| formula | symmetry | case | method | remark | ⁹¹Zr hyperfine interaction tensor eigenvalue closest to zero [MHz] | ⁹¹Zr principal hyperfine coupling constant of intermediate magnitude [MHz] | zirconium-91 principal hyperfine coupling (largest in magnitude) [MHz] |
|---|---|---|---|---|---|---|---|
| monoclinic ZrO$_{2}$ | - | $\mathrm{N_{O}}$–$\mathrm{Y_{Zr}}$ pair, charge +1, spin 1/2, on the O site with 3 Zr at a mean 2.09 Å, about C1 symmetry, nucleus: Zr with 7 O at 2.04 to 2.30 Å, 3.14 Å from the atom with the most spin | HSE06 | the isotropic part is numerically unsure by about 3 MHz; the isotropic part lacks core polarization | -13.2 | -13.6 | -22.0 |
| monoclinic HfO$_{2}$ | P2$_{1}$/c, No. 14 | $\mathrm{Y_{Hf}}$–$\mathrm{Zr_{Hf}}$ pair, charge 0, spin 1/2, about C1 symmetry, nucleus: Zr with 7 O at 1.99 to 2.26 Å, part of the defect, 3.72 Å from the atom with the most spin | HSE06 | the isotropic part is numerically unsure by about 3 MHz; the isotropic part lacks core polarization | 0.19 | 0.57 | 0.61 |